First-principles data

| formula | case | functional | remark | forward barrier Ea,fwd, referenced to the adsorbed reactant [eV] |
|---|---|---|---|---|
| the reaction Si2H6* → SiH3SiH2* + H* on Ru(0001) precovered with 11.8 O per nm² | 1.02 nm² cell | RPBE//rev-vdW-DF2 | it may split as it lands; the reactant is unbound in this method, so this means little | 0.20 |